Simulation summary

r2SCAN+U predicts that Na3Ca2WO6 (space group C2/m, no. 12) has an electron mass parallel to the a-axis of 2.6 m₀, an electron mass parallel to the b-axis of 6.5 m₀ and an effective mass of electrons along the ab-plane normal of 8.4 m₀. r2SCAN+rVV10 shifted to the HSE06 gap gives PN4H8Cl (space group Pbcn) a direct-transition absorption onset at α = 1 × 10⁴ cm⁻¹ of 7.05 eV, a calculated offset of the absorption onset above the band gap of 0.54 eV, a direct-transition absorption onset at α = 10 × 10⁴ cm⁻¹ of 7.81 eV, an α_dir(589 nm) of 0.00 per μm and a theoretical maximum power conversion efficiency of a 0.5 μm thick solar cell from direct absorption of 0.0 %. r2SCAN shifted to the HSE06 gap gives Ga(SeH)Se (space group Pna21, no. 33) a direct-transition absorption onset at α = 1 × 10⁴ cm⁻¹ of 2.87 eV, a calculated offset of the absorption onset above the band gap of 0.08 eV, a direct-transition absorption onset at α = 10 × 10⁴ cm⁻¹ of 3.50 eV, an α_dir(589 nm) of 0.00 per μm and a theoretical maximum power conversion efficiency of a 0.5 μm thick solar cell from direct absorption of 6.0 %. r2SCAN+rVV10 gives ScGeTe3 (space group P21/m) a K0 of 39 GPa. r2SCAN gives Sc3Ir2Cu (space group P4/mmm, no. 123) a spectral reflectance R(λ) at 450 nm of 36 %, a spectral reflectance R(λ) at 550 nm of 49 %, a spectral reflectance R(λ) at 633 nm of 59 % and a spectral reflectance R(λ) at 650 nm of 61 %. r2SCAN gives Y2Ni2Al (space group Cmmm, no. 65) a mean net atomic charge of Y from Bader analysis of 1.55 e, a mean net atomic charge of Ni from Bader analysis of -1.26 e and a mean net atomic charge of Al from Bader analysis of -0.57 e. r2SCAN+U+rVV10 gives Tl2MnI2Br4 (space group C2/m, no. 12) a N(EF) of 0.026 per eV per atom. r2SCAN predicts that La2Ni2ZnGa3 (space group Cmmm, no. 65) has a formation enthalpy of -0.61 eV/atom.